First-principles data

Compound	Space group	Theory	Remark	ω_max(Γ) [cm^-1]
BaIn3	Pm-3m	WC	without LO-TO splitting	121
Nb8Rh	Fmmm	MACE-MPA-0 (machine-learned potential)	without LO-TO splitting	214
SnCd6SiNF	F-43m	HSE	without LO-TO splitting	353
ErTlS2	P63/mmc	PET-OMat-S (machine-learned potential)	without LO-TO splitting	279